Simulation summary

Q: What does r2SCAN+rVV10 on rev-vdW-DF2 geometries give for an ordered monolayer of the aminosilane C8H21NSi (O-H* + R-SiMe2(NMe2) → O-SiMe2R* + HNMe2, R = butyl) on hydroxylated α-Al2O3(1-102), with 4.1 terminal OH and 4.1 bridging OH per nm² (2.74 molecules per nm², 2 per cell) (remark: this kind of calculation missed its lab check; such changes were mostly too negative)?
A: The change in work function on coating (the step in the vacuum level, with no band bending) is 0.23 eV.

Task: estimate the rev-vdW-DF2 result for an ordered monolayer of the amine C12H27N (R-NH2 → RNH2*, R = dodecyl) on clean rutile SnO2(110) slab (packing density 3.11 molecules/nm², 2 per supercell) (remark: this kind of calculation missed its lab check; sensitive to the slab's thickness; such changes were mostly too negative).
Answer: change in work function on coating (the step in the vacuum level, with no band bending) -2.45 eV

Q: What does optB88-vdW on rev-vdW-DF2 geometries give for an ordered monolayer of the carboxylic acid C7H5F9O2 (R-COOH → RCOO* + ½ H2, R = 1H,1H,2H,2H-perfluorohexyl) on unmodified aluminum (111) (packing density 2.9 molecules/nm², 1 per supercell) (remark: this kind of calculation missed its lab check; such changes were mostly too negative; noisy by about 0.05 eV; a thicker slab binds a little more weakly)?
A: The change in work function on coating is -0.50 eV.

Task: estimate the optB88-vdW on rev-vdW-DF2 geometries result for an ordered monolayer of the phosphonic acid C11H26NO3P (R-PO(OH)2 → RPO3H* + ½ H2, R = 11-aminoundecyl) on unmodified gold (111) (packing density 4.58 molecules/nm², 1 per supercell) (remark: this kind of calculation missed its lab check; such changes were mostly too negative; noisy by about 0.05 eV; without the herringbone reconstruction).
Answer: change in work function on coating -1.09 eV